First-principles data

Compound  Symmetry  Case  Theory  Remark  Electronic DOS in a window of about ±0.2 eV centered on the Fermi energy [states/eV per atom]
Hf₂Ni₂Ga intermetallic  P4/mbm, No. 127  -  r2SCAN-L  -  0.629
SrGa₆ intermetallic  P4/nbm, No. 125  (1 0 1) face, 9.5-Å-thick slab  HSE06  doubtful  0.304